formula & space group & case & theory & remark & result \\
\hline
wurtzite GaN & P6$_3$mc & complex formed by P on the N site and P on the N site, charge 0, atom: P with 4 Ga at 2.19 to 2.21 Å, part of the defect & r²SCAN ΔSCF & such values missed their lab check, which had only other elements & P 2p core-level binding energy shift relative to substitutional P on the Ga site in charge state +2 -6.15 eV; initial-state contribution to the P 2p core-level shift relative to substitutional P on the Ga site in charge state +2 -5.67 eV; core-hole screening contribution to the P 2p binding-energy shift with respect to substitutional P_Ga with charge +2 -0.48 eV \\
alpha-quartz SiO2 & P3221 & C on Si's site next to P on Si's site, charge +1, atom: P with 4 O at 1.47 to 1.58 Å, part of the defect & HSE06 ΔSCF on r²SCAN geometries & such values missed their lab check, which had only other elements & P 2p core-level binding energy shift relative to substitutional P on the Si site in charge state +1 -1.80 eV \\
zincblende InP & F-43m & indium–phosphorus divacancy, charge 0, atom: P with 4 In at 2.52 to 2.61 Å, 4.2 Å from the defect & PBEsol ΔSCF on r²SCAN geometries & such values missed their lab check, which had only other elements; one k-point can split like atoms by about 0.3 eV & P 2p core-level shift relative to the perfect crystal 0.28 eV \\
4H-SiC & - & complex formed by P on the C site and P on the Si site, 4H polytype, charge 0, on the C site with 4 Si at 1.88 to 1.90 Å and the Si site with 4 C at 1.88 to 1.89 Å, atom: P with 3 Si at 2.14 to 2.15 Å and 1 P at 2.40 Å, part of the defect & r²SCAN ΔSCF & such values missed their lab check, which had only other elements & P 2p core-level binding energy shift relative to substitutional P on the Si site in charge state +1 -4.10 eV; initial-state contribution to the P 2p core-level shift relative to substitutional P on the Si site in charge state +1 -3.86 eV; core-hole screening contribution to the P 2p binding-energy shift with respect to substitutional P_Si with charge +1 -0.24 eV \\
zincblende GaP & - & Cl on the P site, charge +2, atom: P with 4 Ga at 2.31 to 2.39 Å, 3.9 Å from the defect & r²SCAN ΔSCF & such values missed their lab check, which had only other elements & P 2p core-level shift relative to the perfect crystal 0.67 eV; initial-state contribution to the P 2p core-level shift relative to the perfect crystal 0.66 eV; final-state contribution to the P 2p core-level shift relative to the perfect crystal 0.01 eV \\